PBE run on MgAl (R-3m), (10-10) slab, 6.2 Å thin film finished: E_surf = 0.75 J m-2